Formula & Symmetry & System & Functional & Remark & Result \\
\hline
one extra Na atom in carbon-doped silicon oxide (SiCOH) with a 1:3 methyl-to-Si ratio & - & Fermi level at mid-gap & r2SCAN & not checked against measurements; the glass is a bond-switching model & most stable charge state 1 e \\
GaAs & F$\bar{4}$3m, #216 & carbon on the arsenic sublattice at the As-core Lomer dislocation, Burgers vector 1/2⟨110⟩, line along ⟨110⟩, glide plane (001), core structure: 5/7 ring, one defect per 16.0 Å of line & HSE06 on r2SCAN geometries & not checked against measurements; the crystal between the cell's cores is strongly sheared & most stable charge state (at the core, Fermi level 47% of the way up the gap) -1 e; most stable charge state (in the bulk, Fermi level 47% of the way up the gap) -1 e \\
Ru atom inserted into amorphous Si$_3$N$_4$ & - & Fermi level at mid-gap & r2SCAN & not checked against measurements; a learned potential made the glass; the guest binds to a flaw of the glass in some cells & most stable charge state 0.00 e \\
extra Al atom in amorphous SiOₓ with x = 1.75 & - & Fermi level at mid-gap & DD-PBE0 on r2SCAN geometries & not checked against measurements; the glass is a bond-switching model & most stable charge state 1 e \\
GaP & F$\bar{4}$3m, #216 & zinc on the gallium sublattice at the Ga-core 90° Shockley partial dislocation, Burgers vector 1/6⟨112⟩, line along ⟨110⟩, glide plane (111), core structure: glide set, with the double-period reconstruction, one defect per 15.4 Å of line & HSE06 on r2SCAN geometries & not checked against measurements & most stable charge state (at the core, Fermi level at mid-gap) 1 e; most stable charge state (in the bulk, Fermi level at mid-gap) -1 e \\
Li atom inserted into amorphous Al$_2$O$_3$ & - & Fermi level at mid-gap & r2SCAN+rVV10 on r2SCAN geometries & not checked against measurements; a learned potential made the glass & most stable charge state 1 e \\
one Sb interstitial in porous carbon-doped oxide (SiCOH) with a methyl-to-Si ratio of 2/3 & - & Fermi level at mid-gap & r2SCAN & not checked against measurements; the glass is a bond-switching model & most stable charge state 0.00 e \\
additional Ru atom in F-doped silica glass (SiOF) with 7% F & - & Fermi level at mid-gap & r2SCAN+rVV10 on r2SCAN geometries & not checked against measurements; the glass is a bond-switching model & most stable charge state 1 e \\
Al atom inserted into amorphous AlN & - & Fermi level at mid-gap & DD-PBE0 on r2SCAN geometries & not checked against measurements; a learned potential made the glass & most stable charge state 3 e \\
Cs atom inserted into amorphous Si$_3$N$_4$ & - & Fermi level at mid-gap & r2SCAN & not checked against measurements; a learned potential made the glass; the guest binds to a flaw of the glass in some cells & most stable charge state 1 e \\
a-C:H (36% H) containing one added La atom & - & Fermi level at mid-gap & PBEsol on r2SCAN geometries & not checked against measurements; the glass is a bond-switching model; no lower charge was tried & most stable charge state 0.00 e \\
an extra Na atom in densified amorphous SiO2 & - & Fermi level at mid-gap & PBEsol on r2SCAN geometries & not checked against measurements; the glass is a bond-switching model & most stable charge state 1 e \\
an extra Co atom in amorphous TiO2 & - & Fermi level at mid-gap & r2SCAN+rVV10 on r2SCAN geometries & not checked against measurements; a learned potential made the glass & most stable charge state 2 e \\
K atom inserted into amorphous In$_2$O$_3$ & - & Fermi level at mid-gap & DD-PBE0 on r2SCAN geometries & not checked against measurements; a learned potential made the glass & most stable charge state 1 e \\
additional sodium atom in an amorphous SiBCN matrix containing 8% hydrogen & - & Fermi level at mid-gap & DD-PBE0 on r2SCAN geometries & not checked against measurements; the glass is a bond-switching model; the guest binds to a flaw of the glass in some cells & most stable charge state 1 e \\
Si & Fd$\bar{3}$m, #227 & Ni_Si at the extrinsic Frank partial, Burgers vector 1/3⟨111⟩, line along ⟨110⟩, fault plane (111), core structure: 5/7 ring, with every atom fourfold, one defect per 15.4 Å of line & HSE06 on r2SCAN geometries & not checked against measurements & most stable charge state (at the core, Fermi level at mid-gap) 0.00 e; most stable charge state (in the bulk, Fermi level at mid-gap) -1 e; transition level above the bulk valence band (0/-1, at the core) 0.66 eV; transition level above the bulk valence band (+1/0, in the bulk) 0.12 eV; transition level above the bulk valence band (0/-1, in the bulk) 0.57 eV; transition level above the bulk valence band (-1/-2, in the bulk) 1.09 eV \\
Ru atom inserted into amorphous Hf$_2$Si$_2$O$_5$N$_2$ & - & Fermi level at mid-gap & r2SCAN & not checked against measurements; a learned potential made the glass & most stable charge state 1 e \\
an extra Cu atom in amorphous Sc2O3 & - & Fermi level at mid-gap & HSE06 on r2SCAN geometries & not checked against measurements; a learned potential made the glass & most stable charge state 1 e \\
an extra Bi atom in fluorosilicate glass (SiOF) with 7% F & - & Fermi level at mid-gap & r2SCAN+rVV10 on r2SCAN geometries & not checked against measurements; the glass is a bond-switching model & most stable charge state 0.00 e \\
Cu atom inserted into amorphous AlN & - & Fermi level at mid-gap & HSE06 on r2SCAN geometries & not checked against measurements; a learned potential made the glass & most stable charge state 1 e \\
K atom inserted into amorphous Si$_4$O$_5$N$_2$ & - & Fermi level at mid-gap & r2SCAN+rVV10 on r2SCAN geometries & not checked against measurements; a learned potential made the glass & most stable charge state 1 e \\
additional Co atom in F-doped silica glass (SiOF) with 7% F & - & Fermi level at mid-gap & r2SCAN & not checked against measurements; the glass is a bond-switching model & most stable charge state 1 e \\
Na atom inserted into amorphous CaMgSi$_2$O$_6$ & - & Fermi level at mid-gap & r2SCAN+rVV10 on r2SCAN geometries & not checked against measurements; a learned potential made the glass & most stable charge state 1 e \\
Li atom inserted into amorphous ZrO$_2$ & - & Fermi level at mid-gap & r2SCAN+rVV10 on r2SCAN geometries & not checked against measurements; a learned potential made the glass & most stable charge state 1 e \\